compound, system, theory, remark, result
"amorphous SiO2 with 4.1 OH per nm², carrying the product of O-H* + MoCp2H2 → O-MoH(C5H5)2* + H2", "reaction MoH(C5H5)2* + H2 → MoH2(C5H5)2* + H* (with that H on an atom that held the fragment, and then MoC10H12 leaves to the gas), 1.45 nm² cell, gas at 10 Pa", transition-state theory on r2SCAN+rVV10, "not checked against measurements; an approximate top, which may be no true saddle; one patch of a glass that a learned potential made; the precursor's own reaction is doubtful; the slab has a lower form", "Arrhenius activation energy at 250 °C, relative to the adsorbed state 1.22 eV; log10 A (s⁻¹), reaction from the adsorbed state, 250 °C 11.6; log10 of the surface reaction rate constant relative to the adsorbed state, k in s⁻¹, T = 250 °C -0.1; lg(k_rev/s⁻¹), T = 250 °C 1.2; log10 of the reactive sticking coefficient at 250 °C -12.8"
hydroxylated monoclinic HfO2(-111) surface with 2.3 terminal and 2.3 bridging OH groups per nm², "reaction Ru(tmm)(CO)3 → RuC7H6O3* (in which the surface's O-H bond parts; Ru(tmm)(CO)3 = tricarbonyl(trimethylenemethane)ruthenium) at a full inhibitor layer of (dimethylamino)trimethylsilane (bound by SiMe3(NMe2) + H* → SiC3H9* + C2H7N; 3.1 per nm²), 1.31 nm² cell, gas at 10 Pa", transition-state theory on HSE06-D3(BJ)//r2SCAN+rVV10, not checked against measurements; a higher saddle may lie on the way; with estimated vibrations, "Arrhenius activation energy at 250 °C, relative to the adsorbed state 3.48 eV; log10 of the surface reaction rate constant relative to the adsorbed state, k in s⁻¹, T = 250 °C -22.1; log10 of the gross forward rate per site in s⁻¹ at 250 °C, not corrected for the reverse reaction -32.1"
pristine TiN(100), "reaction MoCl5 → MoCl4* + Cl* at a full inhibitor layer of acetone (bound by acetone → C3H5O* + ½ H2; 3.4 per nm²), less one molecule per cell,, 1.78 nm² cell, gas at 10 Pa", transition-state theory on r2SCAN+rVV10, "not checked against measurements; from a constrained structure, not a true saddle; with estimated vibrations", "Arrhenius activation energy at 400 °C, relative to the adsorbed state 1.00 eV; log10 A (s⁻¹), reaction from the adsorbed state, 400 °C 13.2; log10 of the surface reaction rate constant relative to the adsorbed state, k in s⁻¹, T = 400 °C 5.7; lg(k_rev/s⁻¹), T = 400 °C 12.0; log10 of the gross forward rate per site in s⁻¹ at 400 °C, not corrected for the reverse reaction 4.1"
W(110) with a (2×1) overlayer of 0.5 ML O in threefold hollow sites, "reaction [C4H9S]* + HfCl4 → Cl* + [C4H9S]HfCl3 at a full inhibitor layer of butanethiol (bound by BuSH → C4H9S* + ½ H2; 5.3 per nm²), 1.70 nm² cell, gas at 10 Pa", transition-state theory on rev-vdW-DF2//r2SCAN+rVV10, "not checked against measurements; from a constrained structure, not a true saddle; with estimated vibrations", "Arrhenius activation energy at 250 °C, relative to the adsorbed state 4.38 eV; log10 of the surface reaction rate constant relative to the adsorbed state, k in s⁻¹, T = 250 °C -29.9; log10 of the reactive sticking coefficient at 250 °C -44.3"
Ru(0001) slab carrying a complete H adlayer in the fcc hollows, "reaction Hf(NEtMe)4 → C12H31HfN4* + H* (by C-H scission; Hf(NEtMe)4 = tetrakis(ethylmethylamido)hafnium), 1.01 nm² cell, gas at 10 Pa", transition-state theory on optB88-vdW//r2SCAN+rVV10, r2SCAN+rVV10 missed its lab check on sticking probabilities; another reaction may be faster; crowded by its periodic images, "Arrhenius activation energy at 250 °C, relative to the adsorbed state 1.12 eV; log10 of the surface reaction rate constant relative to the adsorbed state, k in s⁻¹, T = 250 °C 1.6; lg(k_rev/s⁻¹), T = 250 °C 7.2; log10 of the reactive sticking coefficient at 250 °C -4.9"